α-cristobalite SiO2(101) with 4.9 single silanols per nm², C atom (in C9H17N2Zr; bonded to 3 H and N; one of 4 alike) of the adsorbed product of the step O-H* + ZrCp(NMe2)3 → O-Zr(C5H5)(NMe2)2* + HNMe2, coverage 0.61 per nm² by PBEsol ΔSCF on r2SCAN+rVV10 geometries (remark: its lab check passed, but had no case like this; the product may have lower forms) → C 1s XPS binding energy referred to the vacuum level of the surface before adsorption and calibrated to a single measured peak 291.15 eV